## CsZnAsO<sub>4</sub> (No. 14)
DFT (r2SCAN) results
density: 4.46 g/cm³
energy above competing phases: -64 meV/atom
cohesive energy: 4.05 eV/atom

## KAlAs<sub>2</sub>S<sub>5</sub> (No. 1)
DFT (r2SCAN) results
density: 2.69 g/cm³
energy above competing phases: 9 meV/atom
cohesive energy: 3.54 eV/atom

## Ba<sub>10</sub>Bi<sub>4</sub>O<sub>3</sub> (No. 139)
r2SCAN+rVV10 results
density: 6.52 g/cm³
energy above competing phases: 20 meV/atom
cohesive energy: 4.15 eV/atom
states at Fermi level: 0.44 per eV per atom

## Sc<sub>2</sub>Zr<sub>3</sub>N<sub>5</sub> (No. 139)
DFT (r2SCAN) results
density: 6.11 g/cm³
energy above competing phases: 14 meV/atom
cohesive energy: 6.97 eV/atom
states at Fermi level: 0.23 per eV per atom